Calculated properties

DFT (r2SCAN) predicts that N at the O position paired with Sn at the Hf position (N_O–Sn_Hf) in monoclinic hafnium dioxide (P2₁/c, No. 14) (+1 charge state, on the oxygen site with 3 hafnium neighbors between 2.04 and 2.14 Å) (remark: such values missed their lab check) has an O 1s EB(defective) − EB(pristine) in the initial-state picture for an atom 3.2 Å from the defect centre of 0.30 eV, an O 1s EB(defective) − EB(pristine) in the initial-state picture for an atom 3.3 Å from the defect centre of 0.10 eV, an average initial-state O 1s core-level shift (CLS, binding-energy scale) from pristine bulk for 2 atoms in the shell 3.6 Å from the defect center, lower in value of the shell's 2 environments of 0.16 eV, an initial-state ΔEB(O 1s) w.r.t. perfect crystal (one atom at r = 3.6 Å from defect center, higher-valued of 2 site types at this r) of 0.35 eV, an O 1s EB(defective) − EB(pristine) in the initial-state picture for an atom 3.7 Å from the defect centre of 0.25 eV and an O 1s EB(defective) − EB(pristine) in the initial-state picture for an atom 4.0 Å from the defect centre of 0.50 eV.
DFT (r2SCAN) predicts that La at the Zr position paired with Ti at the Hf position (La_Zr–Ti_Hf) in ordered Hf₀.₅Zr₀.₅O₂ (Pc, No. 7) (polar orthorhombic, layer-by-layer Hf/Zr ordering on (001), defect charge -1) (remark: such values missed their lab check) has an O 1s EB(defective) − EB(pristine) in the initial-state picture for an atom 0.9 Å from the defect centre of -0.12 eV, an O 1s EB(defective) − EB(pristine) in the initial-state picture for an atom 2.1 Å from the defect centre of 0.23 eV, an O 1s EB(defective) − EB(pristine) in the initial-state picture for an atom 2.2 Å from the defect centre of -0.35 eV, an O 1s EB(defective) − EB(pristine) in the initial-state picture for an atom 2.6 Å from the defect centre of -0.22 eV, an O 1s EB(defective) − EB(pristine) in the initial-state picture for an atom 2.7 Å from the defect centre of -0.11 eV and an O 1s EB(defective) − EB(pristine) in the initial-state picture for an atom 2.9 Å from the defect centre of -0.25 eV.